First-principles data

| Crystal | Space group | System | Functional | Remark | Result | measured |
|---|---|---|---|---|---|---|
| RuNiPtIn | F-43m | - | WC | doubtful: it includes the strain energy of another functional's geometry | energy of formation 0.1 eV/atom | - |
| AuCu$_{7}$ | Fm$\bar{3}$m, #225 | - | DFT (PBEsol) | - | lowest optical phonon at the zone centre (negative if imaginary) 87.48 cm⁻¹ | - |
| Al$_{2}$PtRh | P4/mmm, #123 | - | LAK | - | calculated band gap 0.0 eV | - |
| MgTi4Co5 | P4/mmm | - | MS1 | doubtful | net moment 0.4 μB/atom | - |
| C$_{3}$H$_{6}$N$_{8}$ | P$\bar{1}$, #2 | - | PBEsol+D3(BJ) | - | calculated smallest direct gap 3.979 eV | - |
| HfNbF6 | Fm-3m | -0.5% biaxial strain in the (111) plane | r2SCAN meta-GGA | - | density of states within about 0.2 eV of the Fermi level 1.347 states/eV per atom; energy relative to the unstrained cell -0.083 meV/atom; mean in-plane stress, positive in tension 0.098 GPa | - |
| paraelectric barium monoaluminate | - | (0001) plane strained biaxially by +2.4% | HSE06 hybrid DFT | - | lattice constant a 5.334 Å; lattice constant c 8.802 Å; density 3.909 g/cm³; mean distance to the nearest neighbour 1.919 Å; shortest distance from Al to its first shell of neighbours 1.734 Å; longest distance from Al to its first shell of neighbours 1.766 Å | unstrained BaAl2O4 (P63): density 3.99 g/cm³; unstrained BaAl2O4 (hexagonal P6_322, P6322): a = 5.221, c = 8.79 Å |
| InSn2Sb3 | Cm | - | DFT (PBEsol) | - | density 5.820 g/cm³; mean distance to the nearest neighbour 2.856 Å; lattice constant a 9.283 Å; lattice constant b 13.47 Å; lattice constant c 7.495 Å; β of the conventional cell 119.1 ° | - |
| GeMg$_{2}$S$_{4}$ | P$\bar{3}$m1, #164 | - | HSE06 hybrid DFT | doubtful: it includes the strain energy of another functional's geometry | energy of formation -1.1 eV/atom | - |
| Bi$_{2}$Lu$_{3}$P | P$\bar{3}$m1, #164 | - | DFT (PBEsol) | - | density of states within about 0.2 eV of the Fermi level 0.251 states/eV per atom | - |
| GeHf$_{2}$Pt | P2$_{1}$/m, #11 | (001)-plane biaxial strain: +1.5%, cell clamped out of plane | HSE06 hybrid DFT | - | calculated band gap 0.0 eV | - |
| Ge$_{4}$Ir$_{3}$La$_{2}$Rh | P$\bar{4}$m2, #115 | at 5 GPa | r2SCAN meta-GGA | - | reflectance at 589 nm 51.95 %; refractive index at 589 nm 2.626; extinction coefficient at 589 nm 2.952; refractive index at 193 nm 2.135; extinction coefficient at 193 nm 1.835 | - |
| CrGaPt | P3m1, #156 | - | HSE06 hybrid DFT | - | net moment 1.4 μB/atom | - |
| Cl$_{10}$Ge$_{4}$H$_{6}$Sn$_{4}$ | P$\bar{1}$, #2 | - | HSE06+D3 | doubtful | hole mass (harmonic mean over directions) 3.575 m_e | - |
| I$_{6}$OsTl | R$\bar{3}$m, #166 | - | DFT (PBEsol) | - | density 5.372 g/cm³; mean distance to the nearest neighbour 2.716 Å; lattice constant a 12.70 Å; lattice constant c 7.674 Å; mean distance from the I site to its first shell of neighbours 2.661 Å | - |
| Al$_{6}$CuNi$_{3}$Pt$_{2}$ | Amm2, #38 | - | SCAN | - | density of states within about 0.4 eV of the Fermi level 0.320 states/eV per atom | - |
| C$_{2}$GaHgMn$_{4}$ | P$\bar{6}$m2, #187 | - | DFT (PBEsol) | - | density of states within about 0.2 eV of the Fermi level 0.533 states/eV per atom; spin polarisation near the Fermi level -19.10 %; largest spin moment on one atom 2.170 μB | - |
| orthorhombic tridymite (silicon dioxide) | C222$_{1}$, #20 | uniaxial strain ε = +2% along [100] | DFT (PBEsol) | - | longest distance from Si to its first shell of neighbours 1.621 Å; mean transverse strain 0.366 % | - |
| CoFe$_{7}$ | Fm$\bar{3}$m, #225 | - | MEAM (force field) | without LO-TO splitting | top optical phonon 266 cm-1 | - |
| Cl$_{6}$Li$_{2}$RbY | R$\bar{3}$, #148 | - | r2SCAN meta-GGA | - | energy of formation -2.4 eV/atom | - |
| MgTiO$_{3}$ (magnesium metatitanate) | R32, #155 | R32 site ordering, fraction of unlike pairs = 12% | rSCAN | doubtful: it includes the strain energy of another functional's geometry | energy of formation -3.1 eV/atom | MgTiO3 (R-3): formation enthalpy -1576.2 kJ/mol, or -3.2672 eV/atom |
| Ag$_{2}$As$_{4}$Ca$_{3}$Sn$_{2}$ | P$\bar{3}$m1, #164 | (0001) plane strained biaxially by -0.5% | HSE06 hybrid DFT | - | density of states within about 0.4 eV of the Fermi level 0.090 states/eV per atom | - |
| NaCdI3 | R-3 | - | HSE06 hybrid DFT | doubtful: it includes the strain energy of another functional's geometry | energy of formation -1.0 eV/atom | - |
| CaO$_{8}$SrW$_{2}$ | I$\bar{4}$, #82 | - | r2SCAN meta-GGA | doubtful | mean electron mass 3.41 m_e | - |
| CuIr$_{2}$ | P2/m, #10 | - | MACE-MPA-0 (machine-learned potential) | - | volume 14 Å³/atom | - |
| CdAl$_{2}$O$_{4}$ (cadmium aluminum oxide) | R3m, #160 | - | r²SCAN+D3(BJ) | - | static permittivity 13 | - |
| AgPt$_{7}$ | Fm$\bar{3}$m, #225 | - | PET-OMat-S (machine-learned potential) | - | lowest optical phonon at the zone centre (negative if imaginary) 80.36 cm⁻¹ | - |
| C$_{5}$Ta$_{4}$Ti | R$\bar{3}$m, #166 | - | PET-OMat-S (machine-learned potential) | without LO-TO splitting | top optical phonon 650 cm-1 | - |
| NiAgIr6 | P4/mmm | - | optB88-vdW | - | energy of formation 0.3 eV/atom | - |
| AgCrI$_{6}$Rb$_{2}$ | P$\bar{3}$m1, #164 | (10$\bar{1}$1)-layered antiferromagnetic order | DFT (PBEsol) | - | largest spin moment on one atom 2.998 μB; energy relative to the ferromagnetic start -6.85 meV per Cr atom | - |
| Mo$_{2}$SiTaW$_{2}$ | I4/mmm, #139 | - | r2SCAN meta-GGA | - | energy of formation 0.0 eV/atom | - |
| Au$_{2}$BiIn$_{2}$ | P3m1, #156 | in the Au$_{2}$In$_{2}$Sb lattice | DFT (PBEsol) | - | density of states within about 0.2 eV of the Fermi level 0.416 states/eV per atom | - |